First-principles data

AlIn3N4 (P-43m), on the lattice of ScIn3N4 by MACE-MPA-0 (machine-learned potential) -> lowest zone-center optical phonon frequency (negative if imaginary) 118.9 1/cm
CoNi4 (Immm) by r2SCAN -> lowest zone-center optical phonon frequency (negative if imaginary) 116.5 1/cm